Cd1 I4 Mn1 in C2/m was studied in r²SCAN+U+rVV10, where its atomic volume equals 35.0 Å3/atom. Within r2SCAN meta-GGA, LiVOsSi in F-43m is found to have an atomic volume of 12.5 Å3/atom. Nd(NO3)(SO4)·3H2O in P21/m was studied in r²SCAN+rVV10, where its atomic volume equals 9.9 Å3/atom. Within r²SCAN+U, Ge2 Mn1 O8 Pa1 in I-4m2 is found to have an atomic volume of 12.2 Å3/atom.